[LDA] Al₅Ni₂, (001) slab, around 10 angstroms thick, outermost aluminum swapped out for indium (remark: doubtful): density of states within about 0.2 eV of the Fermi level = 0.389 states/eV per atom
[r²SCAN] AuS₄V₂ (space group No. 44), (100) facet, thickness t = 7.8 Å: density of states within about 0.2 eV of the Fermi level = 0.505 states/eV per atom
[r²SCAN+SOC] HfTe₆Ti₂ (space group No. 162): density of states within about 0.2 eV of the Fermi level = 0.415 states/eV per atom
[HSE06] Ag₃Te₂ (space group No. 113), (001) facet, thickness t = 5.1 Å: density of states within about 0.2 eV of the Fermi level = 0.976 states/eV per atom
[r²SCAN] HfNbS₂Te₂ (space group No. 10), nanosheet, number of layers: 2: density of states within about 0.2 eV of the Fermi level = 0.547 states/eV per atom
[HSE06] Ir₂Si (space group No. 62), (010) facet, thickness t = 6.0 Å: density of states within about 0.2 eV of the Fermi level = 0.540 states/eV per atom
[HSE06] Rh8Pt, (110) film, about 11 Å thick ({100} on the underlying cubic axes), with Ir for the outermost Rh: density of states within about 0.2 eV of the Fermi level = 0.931 states/eV per atom
[HSE06] CuIn₃ (space group No. 11), (010) facet, thickness t = 11.8 Å: density of states within about 0.2 eV of the Fermi level = 0.367 states/eV per atom
[vdW-DF] PdRuTi₄ (space group No. 123): density of states within about 0.2 eV of the Fermi level = 0.721 states/eV per atom
[PBEsol] Fe₄Hf₅Pd (space group No. 123), (110) facet, thickness t = 8.7 Å: density of states within about 0.2 eV of the Fermi level = 0.918 states/eV per atom
[LDA] Ag₃Mg₄Rh₂ (space group No. 164), (0001) facet, thickness t = 8.4 Å: density of states within about 0.2 eV of the Fermi level = 0.387 states/eV per atom
[r²SCAN] V5Cr3 (space group P4/mmm), (110) surface, 4.1 Å film (remark: doubtful): density of states within about 0.2 eV of the Fermi level = 1.522 states/eV per atom